DFT results

Cu2AgPS4 (space group Pmn21), I_S (site 2 of 3), 1 out of 16 by r2SCAN+D3(BJ) → computed gap between the highest occupied and lowest unoccupied levels 0.373 eV
NiY2F8 (space group C2/m) by PBEsol → net magnetic moment μ 0.18 μB per atom
Sn3Al3Zn6Zr4 (space group Fmmm) by LDA (remark: doubtful: it includes the strain energy of another functional's geometry) → formation energy from the elements -0.39 eV/atom
SrRh2Bi2 (space group P21/m), (010) surface, 4.7 Å film by r2SCAN → avg. NN distance rNN 2.689 Å, separation of the film's two opposite outermost atomic planes 3.302 Å, minimum nearest-neighbour distance 2.634 Å
ordered Si0.5Sn0.5 (space group P-3m1) by PBEsol → computed smallest direct gap 0.183 eV
Ru5Ni (space group R32) by r2SCAN → lattice parameter a 4.615 Å, unit-cell edge length c 12.73 Å
Al3Pt4Sc (space group R-3m), Pt_Sc^0, 32-atom supercell, elemental reference states by PET-OMat-S (machine-learned potential) → formation energy 1.99 eV
ZnPt4Fe (space group P4/mmm) by MACE-MPA-0 (machine-learned potential) → lowest zone-centre optic mode frequency (negative when imaginary) 54.32 1/cm
HoB12 (holmium dodecaboride) (space group Fm-3m), (0 0 1)-oriented surface, 7.4 Å thick by PBEsol+U (remark: doubtful: the run may have ended in a false, metastable or unconverged electronic or spin state) → surface energy σ 4.36 J/m2
In3Bi3Te5Se (space group Cm) by MACE-MPA-0 (machine-learned potential) → average volume per atom 34.9 Å³/atom
chalcopyrite ZnGeAs2 (space group I-42d), Br substituting for As, 1 in 16 by HSE06 (remark: doubtful: it includes the strain energy of another functional's geometry) → energy of substitution 1.08 eV
Zr2ScN3(10-10) (space group P-3m1), 8.3 Å thick by PBEsol → work function φ 4.01 eV
Cu5Rh (space group C2/m) by PBEsol → electronic DOS in a window of about ±0.2 eV centered on the Fermi energy 0.518 states/eV per atom, shear modulus (VRH average) 59.13 GPa, Young's modulus E in the Hill approximation 160.3 GPa, ν (Hill average) 0.356, vL (polycrystal) 5.170 km s⁻¹, vt (polycrystal) 2.446 km s⁻¹
ordered CdSe0.25S0.25Te0.5 (space group I-4) by PBEsol → mh* (harmonic average over directions) 0.166 m_0, shear modulus (VRH average) 15.10 GPa, Young's modulus E in the Hill approximation 41.06 GPa, highest phonon frequency at q = 0 for the cell used in the calculation 260.5 1/cm, E_mix (ref. Cd2SeTe and Cd2STe, both I-42d) 0.788 meV per atom, ν (Hill average) 0.359
K2IrBr6 (space group Fm-3m), (111) surface, 11.7 Å film by HSE06 (remark: doubtful: the cells may be in different spin or electronic states, so their differences needn't come from the stated change) → work function φ 6.56 eV
PtRh2 (space group P-3m1), Pt_Rh^0, Pt-rich limit, 27-atom supercell by TM (remark: doubtful: it includes the strain energy of another functional's geometry) → formation energy -0.05 eV